According to HSE12s, the (110) surface of Rb3O4F in I4/mmm (11.4 Å film) (remark: doubtful: it includes the strain energy of another functional's geometry) has a surface energy σ of -0.2 J/m².
At the optB88-vdW level, a neutral Ir vacancy defect in Ru₂IrSi₃ in #123 (24-atom cell) shows a near-Fermi-level density of states (DOS, window half-width ≈ 0.4 eV) of 0.268 states/eV per atom.
At the DFT-LDA level, a potassium cyanide(001) slab in #59 (10.5 Å film) shows an IP of 6.3 eV.
According to r²SCAN, a neutral Au antisite on the Cu site (next to 1 Cu, 1 In and 6 Sn) in Au₂Cu₃InSn₆ in #8 (36-atom cell, from the pure elements) has a defect formation energy of -0.3 eV.
According to HSE, CuInAl₄O₈ in #216 (remark: doubtful) has a calculated largest spacing between adjacent energy levels near the Fermi level of 1.630 eV.
At the r²SCAN level, Hg replacing Al (next to 4 As) in Ga₂Al₄N₃As₃ in #156 (1 in 12) shows a unit cell dimension a of 3.534 angstrom, a lattice parameter c of 18.02 angstrom, an average nearest-neighbor distance at the 4-coordinate dopant site of 2.535 angstrom and a per-atom volume change ΔV/V0 of 0.211 %.
According to HISS, Sc₂GeTe in #166 has a near-Fermi-level density of states (DOS, window half-width ≈ 0.4 eV) of 0.086 states/eV per atom.
At the r2SCAN-L level, TiVMo₂Pd₂ in #74 shows a near-Fermi-level density of states (DOS, window half-width ≈ 0.4 eV) of 0.710 states/eV per atom and a formation energy referenced to the P4/nmm phases of VMoPd and TiMoPd of -9.062 meV/atom.
According to MVS, Sc₈As₃Se₄ in #12 has a near-Fermi-level density of states (DOS, window half-width ≈ 0.4 eV) of 0.457 states/eV per atom.
At the optB88-vdW level, vanadium replacing Hf in HfAsP in #129 (1 in 8) shows a near-Fermi-level density of states (DOS, window half-width ≈ 0.4 eV) of 0.322 states/eV per atom.
According to HSE, a neutral K vacancy defect in KMnCO₃F in #188 (42-atom cell, from the pure elements) (remark: not the ground state; doubtful: it includes the strain energy of another functional's geometry) has a defect formation energy of 4.2 eV.
According to r²SCAN, Mg₃S₂Te in #8 has an average electron effective mass of 0.26 m_0.
At the r²SCAN level, Ti replacing Co in cobalt distannide in #140 (1 in 8) shows a substitution energy E_sub of -0.6 eV.
At the GGA-PBEsol level, a neutral In antisite on the Pt site (site 2 of 3) in Y₂Pt₄InGa₃ in #115 (30-atom cell) shows a near-Fermi-level density of states (DOS, window half-width ≈ 0.4 eV) of 0.527 states/eV per atom.
At the r²SCAN level, an InNiO₃(001) slab in #62 (7.6 Å film) shows a surface energy σ of 1.5 J/m².
According to HSE12, La₂ZnVO₆ in #148 has a highest spin magnetic moment among all atomic sites of 0.842 Bohr magnetons.